[r²SCAN+rVV10] an amorphous solid of 80.0% TeO2, 5.0% Li2O, 15.0% Nb2O5 by moles (remark: a learned potential made the glass): κ_min (Cahill-Pohl, 300 K) = 0.61 W/m-K, high-temperature minimum thermal conductivity (Cahill model) = 0.64 W/m-K, longitudinal speed of sound = 3.29 km s⁻¹, transverse acoustic velocity = 1.88 km s⁻¹
[r²SCAN+rVV10] Si–Se glass (24 at.% Si and 76 at.% Se) (remark: a learned potential made the glass; this method failed its lab check; its conductivities tend to be low): κAF at 100 K = 0.116 W/m-K, κAF at 150 K = 0.126 W/m-K, κAF at 200 K = 0.132 W/m-K, κAF at 250 K = 0.136 W/m-K, κAF at 400 K = 0.141 W/m-K, κAF at 500 K = 0.143 W/m-K
[r²SCAN+rVV10] amorphous Al82Si12Hf6 oxynitride with 50% N (remark: a learned potential made the glass; this method failed its lab check; its conductivities tend to be low): κAF at 600 K = 1.62 W/m-K
[r2SCAN] TeO glass (atomic ratio Te:O = 33.3:66.7), N substitutional on O, mean across sites, Fermi energy at the valence band edge, with molecular N2 and molecular O2 as reference states (remark: the same calculation in HSE06 failed its lab check; a learned potential made the glass): defect formation energy E_f in the +1 charge state = 2.96 eV, defect formation energy E_f in the 0 charge state = 4.40 eV, defect formation energy E_f in the -1 charge state = 5.04 eV